DFT (PBEsol) run on Ba2SnPbO6 (P4/mmm), at 5 GPa finished: change in volume = -3.520 %
DFT (PBEsol) run on ordered Zr0.8Hf0.2O2 (R-3m), at 8 GPa finished: change in volume = -2.886 %